First-principles data

At the r2SCAN level, antiperovskite Cr3GaN (space group Pm-3m) shows an a of 3.794 Å. In the lab, it shows a = 3.868 Å (cubic).
According to HSE06, a Si(O) center in cubic Sc₂O₃ (1 in every 24 substituted) has an a of 9.919 Å, a mean distance between the dopant and its 4 nearest neighbours of 2.353 Å and a volume change per atom of 2.838 %.
At the r2SCAN+rVV10 level, SnSe (space group P2₁/m) shows an a of 4.416 Å, a unit cell dimension b of 4.165 Å, a lattice constant c of 6.165 Å, a ρ of 6.118 g/cm3, an avg. NN distance r_NN of 2.754 Å and a lattice parameter β (conventional cell) of 108.8 °. Experiment gives SnSe (orthorhombic distorted rock salt, Pnma) a density of 6.18 g/cm³ (300 K).
At the r2SCAN level, Ga₃Al₃As₂Sb₄ (space group P3m1) shows an a of 4.239 Å and a lattice constant c of 20.96 Å.
According to r2SCAN, an Y(Sr) center in Ba₂SrCa (space group P4/mmm) (1 in every 8 substituted) has an a of 6.818 Å, a lattice constant c of 4.837 Å, a mean distance between the dopant and its 8 nearest neighbours of 4.006 Å and a volume change per atom of -2.245 %.
At the HSE06 level, Rb₃NaAu₂Sb₂ (space group Pm) shows an a of 6.459 Å, a unit cell dimension b of 6.630 Å, a lattice constant c of 6.938 Å, a ρ of 5.349 g/cm3, an avg. NN distance r_NN of 3.115 Å and a mean Sb–neighbor distance (2 nearest neighbors) of 2.657 Å.
At the HSE06 level, a Ca(K) center (3-fold site) in K₇NbAs₄ (space group Pmn2₁) (1 in every 14 substituted) shows an a of 10.55 Å, a unit cell dimension b of 9.343 Å, a lattice constant c of 8.140 Å, a mean distance between the dopant and its 3 nearest neighbours of 2.940 Å and a volume change per atom of 1.229 %.
According to r2SCAN+D3(BJ), an As(Te) center (site 3 of 4) in Mo₃VS₄Te₄ (space group Pm) (1 in every 8 substituted) has an a of 5.807 Å, a unit cell dimension b of 3.346 Å, a lattice constant c of 12.94 Å, a mean distance between the dopant and its 3 nearest neighbours of 2.559 Å and a volume change per atom of -1.880 %.
At the r2SCAN level, GeTe₂ (space group C2/c) shows an a of 11.22 Å, a unit cell dimension b of 6.950 Å, a lattice constant c of 6.735 Å, a ρ of 4.763 g/cm3, an avg. NN distance r_NN of 2.605 Å and a lattice parameter β (conventional cell) of 119.5 °.
According to r2SCAN, a Pt(Ni) center in NiP₂ (space group Pnnm) (1 in every 8 substituted) has an a of 4.390 Å, a unit cell dimension b of 5.492 Å, a lattice constant c of 3.496 Å, a mean distance between the dopant and its 6 nearest neighbours of 2.367 Å and a volume change per atom of 2.417 %.
At the r2SCAN level, La2CuSi (space group R3m) shows an a of 4.212 Å, a lattice constant c of 18.57 Å, a ρ of 6.452 g/cm3, an avg. NN distance r_NN of 2.748 Å and a separation of the closest pair of atoms of 2.439 Å.
According to r2SCAN, HgZn2S3 (space group R3) has an a of 6.787 Å and a lattice constant c of 19.44 Å.